compound, symmetry, functional, result
orthorhombic RhLaCa2, "Pnma, orthorhombic", r2SCAN meta-GGA, La quadrupolar coupling constant CQ (absolute value) 50.9 MHz; position of the highest-frequency peak in the lanthanum NQR spectrum 10.9 MHz; electric field gradient Vzz at Rh -11.7 ×10²¹ V/m²; Rh-site field-gradient asymmetry parameter 0.78
Sr3MgIrO6, R-3c, r2SCAN meta-GGA, Mg quadrupolar coupling constant CQ (absolute value) 7.44 MHz; position of the highest-frequency peak in the magnesium NQR spectrum 2.21 MHz; electric field gradient Vzz at O 8.48 ×10²¹ V/m²; O-site field-gradient asymmetry parameter 0.19; O quadrupolar coupling constant CQ (absolute value) 5.25 MHz; position of the highest-frequency peak in the oxygen NQR spectrum 1.56 MHz
monoclinic NaLiMnCO7P, "P21, monoclinic", r2SCAN+U, Li quadrupolar coupling constant CQ (absolute value) 0.115 MHz; position of the highest-frequency peak in the lithium NQR spectrum 0.062 MHz; electric field gradient Vzz at Mn 2.39 ×10²¹ V/m²; Mn-site field-gradient asymmetry parameter 0.06; Mn quadrupolar coupling constant CQ (absolute value) 19.1 MHz; position of the highest-frequency peak in the manganese NQR spectrum 5.72 MHz
VMn2Zn, P4/mmm, r2SCAN meta-GGA, Mn quadrupolar coupling constant CQ (absolute value) 15.4 MHz; position of the highest-frequency peak in the manganese NQR spectrum 4.61 MHz; electric field gradient Vzz at Zn -4.04 ×10²¹ V/m²; Zn-site field-gradient asymmetry parameter 0.00; Zn quadrupolar coupling constant CQ (absolute value) 11.9 MHz; position of the highest-frequency peak in the zinc NQR spectrum 3.58 MHz